Simulation summary

[r²SCAN+rVV10] rhombohedral InGeF6 in R-3, #148: shear modulus of elasticity = 17 GPa, Young's modulus of elasticity = 42 GPa
[r²SCAN+U] monoclinic Li3UF6 in P2_1/m, #11: shear modulus of elasticity = 36 GPa, Young's modulus of elasticity = 94 GPa
[DFT-r2SCAN] rhombohedral CuBe3AlO5 in R3m, #160: shear modulus of elasticity = 122 GPa, Young's modulus of elasticity = 306 GPa
[DFT-r2SCAN] tetragonal AuAlSnTe4 in I-4, #82: shear modulus of elasticity = 17 GPa, Young's modulus of elasticity = 42 GPa
[DFT-r2SCAN] monoclinic Li2ScZr4Se8 in C2/m, #12: shear modulus of elasticity = 41 GPa, Young's modulus of elasticity = 103 GPa
[r²SCAN+rVV10] sulvanite Cu3VS4: shear modulus of elasticity = 29 GPa, Young's modulus of elasticity = 72 GPa
[r²SCAN+rVV10] Cs2NaPt3RhTe6 in R-3m: shear modulus of elasticity = 17 GPa, Young's modulus of elasticity = 45 GPa
[DFT-r2SCAN] hexagonal MgTa3N4 in P6_3/mmc, #194: shear modulus of elasticity = 203 GPa, Young's modulus of elasticity = 496 GPa
[r²SCAN+D4] C12H14BN in P1: shear modulus of elasticity = 3 GPa, Young's modulus of elasticity = 8 GPa
[DFT-r2SCAN] monoclinic Te8Se in C2, #5: shear modulus of elasticity = 10 GPa, Young's modulus of elasticity = 24 GPa
[DFT-PBEsol] β-pyrochlore RbOs2O6: shear modulus of elasticity = 86 GPa, Young's modulus of elasticity = 215 GPa
[r²SCAN+rVV10] trigonal Ca2PbS3 in P-3m1, #164: shear modulus of elasticity = 39 GPa, Young's modulus of elasticity = 98 GPa
[DFT-r2SCAN] trigonal AgGaAl in P3m1, #156: shear modulus of elasticity = 40 GPa, Young's modulus of elasticity = 104 GPa
[DFT-r2SCAN] monoclinic Lu2Sc4SiS5 in Cm, #8: shear modulus of elasticity = 61 GPa, Young's modulus of elasticity = 151 GPa
[DFT-r2SCAN] monoclinic Sc9Mo11Ge4Si12 in Pm, #6: shear modulus of elasticity = 104 GPa, Young's modulus of elasticity = 259 GPa
[DFT-r2SCAN] monoclinic ordered Sc0.125Al0.875N in Pm, #6: shear modulus of elasticity = 107 GPa, Young's modulus of elasticity = 272 GPa
[DFT-r2SCAN] BaSbTe3 in P212121: shear modulus of elasticity = 13 GPa, Young's modulus of elasticity = 34 GPa
[r²SCAN+rVV10] rhombohedral Y4Rh3PtBiTe3 in R3m, #160: shear modulus of elasticity = 49 GPa, Young's modulus of elasticity = 126 GPa
[r²SCAN+U] monoclinic Na14Cu7Ti5Sn2O28 in P2/m, #10: shear modulus of elasticity = 64 GPa, Young's modulus of elasticity = 158 GPa
[r²SCAN+rVV10] tetragonal Ca3PbSe4 in I4/mmm, #139: shear modulus of elasticity = 34 GPa, Young's modulus of elasticity = 84 GPa
[DFT-r2SCAN] tetragonal ordered Hg0.5Zn0.5S in I-42d, #122: shear modulus of elasticity = 24 GPa, Young's modulus of elasticity = 64 GPa
[r²SCAN+rVV10] orthorhombic KTlTe in Pnma, #62: shear modulus of elasticity = 7 GPa, Young's modulus of elasticity = 17 GPa
[DFT-r2SCAN] hexagonal C8F in P-6m2, #187: shear modulus of elasticity = 95 GPa, Young's modulus of elasticity = 232 GPa
[r²SCAN+rVV10] Pb4TeF6 in R-3m: shear modulus of elasticity = 23 GPa, Young's modulus of elasticity = 62 GPa
[DFT-r2SCAN] Al4Zr3O12 in P4/nbm: shear modulus of elasticity = 86 GPa, Young's modulus of elasticity = 223 GPa
[DFT-r2SCAN] orthorhombic Li2BC5 in Cmcm, #63: shear modulus of elasticity = 139 GPa, Young's modulus of elasticity = 330 GPa
[r²SCAN+rVV10] orthorhombic LiCrO2 in Pnma, #62: shear modulus of elasticity = 112 GPa, Young's modulus of elasticity = 276 GPa
[DFT-r2SCAN] hexagonal Ra2PbTiO6 in P6_3/mmc, #194: shear modulus of elasticity = 66 GPa, Young's modulus of elasticity = 168 GPa
[DFT-r2SCAN] V3Si2N6 in R3m: shear modulus of elasticity = 80 GPa, Young's modulus of elasticity = 196 GPa
[DFT-r2SCAN] cubic Ba2Sr2Ga3Al3O12Te in P23, #195: shear modulus of elasticity = 33 GPa, Young's modulus of elasticity = 88 GPa
[DFT-r2SCAN] FeZnGa2 in P42/mnm: shear modulus of elasticity = 56 GPa, Young's modulus of elasticity = 140 GPa
[r²SCAN+D4] orthorhombic SeCl2 in P2_12_12_1, #19: shear modulus of elasticity = 4 GPa, Young's modulus of elasticity = 10 GPa